crystal; symmetry; system; functional; remark; result
ZrRuP; Pnma; r2SCAN structure, axes b < a < c; r²SCAN+SOC + Boltzmann transport with a constant mean free path; the same calculation in r2SCAN missed its lab check; "Hall carrier concentration nH at 295 K (from the magnitude of the mean RH) 25.1 ×10²² cm⁻³; Hall mobility per nm of mean free path at 295 K 0.141 cm² V⁻¹ s⁻¹"
hexagonal Ta9Ni2S6; P-62m; r2SCAN structure; LAK + Boltzmann transport with a constant mean free path; "the same calculation in r2SCAN missed its lab check; so anisotropic that a polycrystal's value can lie far from the mean"; "Hall carrier concentration nH at 295 K (from the magnitude of the mean RH) 0.674 ×10²² cm⁻³; Hall mobility per nm of mean free path at 295 K 1.72 cm² V⁻¹ s⁻¹"
orthorhombic RuLuB2; Pnma; r2SCAN structure, axes b < a < c; r²SCAN + Boltzmann transport with a constant mean free path; this method missed its lab check; "Hall carrier concentration nH at 295 K (from the magnitude of the mean RH) 1.57 ×10²² cm⁻³; Hall mobility per nm of mean free path at 295 K 1.83 cm² V⁻¹ s⁻¹"
cubic Laves phase Cr2Ta; -; r2SCAN structure; LAK + Boltzmann transport with a constant mean free path; the same calculation in r2SCAN missed its lab check; "Hall carrier concentration nH at 295 K (from the magnitude of the mean RH) 8.03 ×10²² cm⁻³; Hall mobility per nm of mean free path at 295 K 0.732 cm² V⁻¹ s⁻¹"
rhombohedral Be17Hf2; R-3m; r2SCAN structure; PBEsol + Boltzmann transport with a constant mean free path; the same calculation in r2SCAN missed its lab check; "Hall carrier concentration nH at 295 K (from the magnitude of the mean RH) 2.74 ×10²² cm⁻³; Hall mobility per nm of mean free path at 295 K 1.25 cm² V⁻¹ s⁻¹"
hexagonal Sn3Zr5C; P63/mcm; r2SCAN structure; HSE06 + Boltzmann transport with a constant mean free path; "the same calculation in r2SCAN missed its lab check; so anisotropic that a polycrystal's value can lie far from the mean"; "Hall carrier concentration nH at 295 K (from the magnitude of the mean RH) 1.56 ×10²² cm⁻³; Hall mobility per nm of mean free path at 295 K 1.74 cm² V⁻¹ s⁻¹"
monoclinic YCI; C2/m; r2SCAN structure, axes b < a < c; r²SCAN+SOC + Boltzmann transport with a constant mean free path; "the same calculation in r2SCAN missed its lab check; without dispersion, so weakly bound layers or chains may lie too far apart; so anisotropic that a polycrystal's value can lie far from the mean; numerically unsure, as it hardly conducts in one direction"; Hall carrier concentration nH at 295 K (from the magnitude of the mean RH) 0.301 ×10²² cm⁻³
Td-tungsten(IV) telluride; -; r2SCAN structure, axes a < b < c; r²SCAN+SOC + Boltzmann transport with a constant mean free path; "the same calculation in r2SCAN missed its lab check; without dispersion, so weakly bound layers or chains may lie too far apart; its Fermi surface is small, so slight doping could change this greatly; so anisotropic that a polycrystal's value can lie far from the mean"; "Hall carrier concentration nH at 295 K (from the magnitude of the mean RH) 0.0684 ×10²² cm⁻³; Hall mobility per nm of mean free path at 295 K 2.94 cm² V⁻¹ s⁻¹"
monoclinic Hg2AsF6; C2/m; r2SCAN structure, axes a < c < b; r²SCAN + Boltzmann transport with a constant mean free path; "this method missed its lab check; without dispersion, so weakly bound layers or chains may lie too far apart; so anisotropic that a polycrystal's value can lie far from the mean; numerically unsure, as it hardly conducts in one direction"; Hall carrier concentration nH at 295 K (from the magnitude of the mean RH) 0.244 ×10²² cm⁻³
cubic Bi3Ba; Pm-3m; r2SCAN structure; r²SCAN+SOC + Boltzmann transport with a constant mean free path; "the same calculation in r2SCAN missed its lab check; without dispersion, so weakly bound layers or chains may lie too far apart; the lattice has imaginary phonons at 295 K in one or more functionals"; "Hall carrier concentration nH at 295 K (from the magnitude of the mean RH) 1.36 ×10²² cm⁻³; Hall mobility per nm of mean free path at 295 K 2.51 cm² V⁻¹ s⁻¹"
orthorhombic PbHgNa2; Cmcm; r2SCAN structure, axes c < b < a; HSE06 + Boltzmann transport with a constant mean free path; "the same calculation in r2SCAN missed its lab check; so anisotropic that a polycrystal's value can lie far from the mean"; "Hall carrier concentration nH at 295 K (from the magnitude of the mean RH) 0.101 ×10²² cm⁻³; Hall mobility per nm of mean free path at 295 K 10.3 cm² V⁻¹ s⁻¹"
tetragonal Ta5Sb4; I4/m; r2SCAN structure; PBEsol + Boltzmann transport with a constant mean free path; the same calculation in r2SCAN missed its lab check; "Hall carrier concentration nH at 295 K (from the magnitude of the mean RH) 1.56 ×10²² cm⁻³; Hall mobility per nm of mean free path at 295 K 1.63 cm² V⁻¹ s⁻¹"
D024 Pt3Ti; P63/mmc; r2SCAN structure; HSE06 + Boltzmann transport with a constant mean free path; the same calculation in r2SCAN missed its lab check; "Hall carrier concentration nH at 295 K (from the magnitude of the mean RH) 0.301 ×10²² cm⁻³; Hall mobility per nm of mean free path at 295 K 1.80 cm² V⁻¹ s⁻¹"
orthorhombic SnNiSc; Pnma; r2SCAN structure, axes b < a < c; HSE06 + Boltzmann transport with a constant mean free path; "the same calculation in r2SCAN missed its lab check; so anisotropic that a polycrystal's value can lie far from the mean"; "Hall carrier concentration nH at 295 K (from the magnitude of the mean RH) 1.71 ×10²² cm⁻³; Hall mobility per nm of mean free path at 295 K 2.06 cm² V⁻¹ s⁻¹"
hexagonal NiWP2; P63/mmc; r2SCAN structure; r²SCAN+SOC + Boltzmann transport with a constant mean free path; the same calculation in r2SCAN missed its lab check; "Hall carrier concentration nH at 295 K (from the magnitude of the mean RH) 3.22 ×10²² cm⁻³; Hall mobility per nm of mean free path at 295 K 0.886 cm² V⁻¹ s⁻¹"
hexagonal CuHf5Sb3; P63/mcm; r2SCAN structure; r²SCAN+SOC + Boltzmann transport with a constant mean free path; "the same calculation in r2SCAN missed its lab check; so anisotropic that a polycrystal's value can lie far from the mean"; "Hall carrier concentration nH at 295 K (from the magnitude of the mean RH) 0.971 ×10²² cm⁻³; Hall mobility per nm of mean free path at 295 K 2.65 cm² V⁻¹ s⁻¹"
tetragonal Pt11Zr9; I4/m; r2SCAN structure; PBEsol + Boltzmann transport with a constant mean free path; "the same calculation in r2SCAN missed its lab check; the mean Hall coefficient's sign depends on the scattering that is assumed"; "Hall carrier concentration nH at 295 K (from the magnitude of the mean RH) 5.52 ×10²² cm⁻³; Hall mobility per nm of mean free path at 295 K 0.511 cm² V⁻¹ s⁻¹"
Y2CuGe6; Amm2; r2SCAN structure, axes b < a < c; PBEsol + Boltzmann transport with a constant mean free path; the same calculation in r2SCAN missed its lab check; "Hall carrier concentration nH at 295 K (from the magnitude of the mean RH) 0.902 ×10²² cm⁻³; Hall mobility per nm of mean free path at 295 K 2.86 cm² V⁻¹ s⁻¹"
D022 Pd3Nb; I4/mmm; r2SCAN structure; r²SCAN+SOC + Boltzmann transport with a constant mean free path; the same calculation in r2SCAN missed its lab check; "Hall carrier concentration nH at 295 K (from the magnitude of the mean RH) 15.1 ×10²² cm⁻³; Hall mobility per nm of mean free path at 295 K 0.306 cm² V⁻¹ s⁻¹"
full-Heusler SnZrNi2; -; r2SCAN structure; HSE06 + Boltzmann transport with a constant mean free path; the same calculation in r2SCAN missed its lab check; "Hall carrier concentration nH at 295 K (from the magnitude of the mean RH) 1.62 ×10²² cm⁻³; Hall mobility per nm of mean free path at 295 K 2.45 cm² V⁻¹ s⁻¹"
Heusler InAg2La; -; r2SCAN structure; PBEsol + Boltzmann transport with a constant mean free path; "the same calculation in r2SCAN missed its lab check; the lattice has imaginary phonons at 295 K in one or more functionals"; "Hall carrier concentration nH at 295 K (from the magnitude of the mean RH) 1.56 ×10²² cm⁻³; Hall mobility per nm of mean free path at 295 K 2.17 cm² V⁻¹ s⁻¹"
tetragonal In2Au4K; I4/mcm; r2SCAN structure; LAK + Boltzmann transport with a constant mean free path; "the same calculation in r2SCAN missed its lab check; so anisotropic that a polycrystal's value can lie far from the mean"; "Hall carrier concentration nH at 295 K (from the magnitude of the mean RH) 3.98 ×10²² cm⁻³; Hall mobility per nm of mean free path at 295 K 0.862 cm² V⁻¹ s⁻¹"
hexagonal ZnZr5Sb3; P63/mcm; r2SCAN structure; LAK + Boltzmann transport with a constant mean free path; the same calculation in r2SCAN missed its lab check; "Hall carrier concentration nH at 295 K (from the magnitude of the mean RH) 2.52 ×10²² cm⁻³; Hall mobility per nm of mean free path at 295 K 0.845 cm² V⁻¹ s⁻¹"
TiCuSi; Pnma; r2SCAN structure, axes b < a < c; PBEsol + Boltzmann transport with a constant mean free path; the same calculation in r2SCAN missed its lab check; "Hall carrier concentration nH at 295 K (from the magnitude of the mean RH) 2.14 ×10²² cm⁻³; Hall mobility per nm of mean free path at 295 K 1.59 cm² V⁻¹ s⁻¹"